First-principles data

Within DFT (PBEsol), In3GaO6 (R3) (-1.2% biaxial strain in the (11-20) plane) is found to have an electron effective mass m* of 0.17 m0.
Within DFT (PBEsol), AlB3As4 (P-43m) is found to have an electron effective mass m* of 0.24 m0.
Within revPBE+D3, rhombohedral Mg2SnGeO6 (R3) is found to have an electron effective mass m* of 0.30 m0.
MgZnO2 (P-3m1) (+2.4% uniaxial strain along [11-20]) was studied in WC, where its electron effective mass m* equals 0.30 m0.
Within rev-vdW-DF2, AlB3N4 (Imm2) is found to have an electron effective mass m* of 0.51 m0.
rhombohedral K4CdP2 (R-3m) was studied in MS2, where its electron effective mass m* equals 0.29 m0.
Within DFT (LDA), trigonal Tl4HfSnF12 (P-3m1) is found to have an electron effective mass m* of 0.69 m0.
Within DFT (PBE), cubic CsRbHfI6 (F-43m) (remark: doubtful) is found to have an electron effective mass m* of 1.20 m0.
Within DFT (LDA), tetragonal BiCuSeO (P4/nmm) (-3% (110) biaxial strain) (remark: doubtful: the gap is so narrow that the bands may be inverted) is found to have an electron effective mass m* of 0.15 m0.
tetragonal WO3 (P-421m) (-1% (001) biaxial strain) was studied in DFT (PBE) (remark: doubtful), where its electron effective mass m* equals 0.31 m0. In the lab, unstrained WO3 (P21/c) shows an electron mass of 0.9 m_e (298 K, approximate value).
Within DFT (PBE), orthorhombic Al3BP2As2 (Pmm2) is found to have an electron effective mass m* of 0.35 m0.
Within SCAN, tetragonal SrAl2TiO6 (P4/mmm) is found to have an electron effective mass m* of 0.98 m0.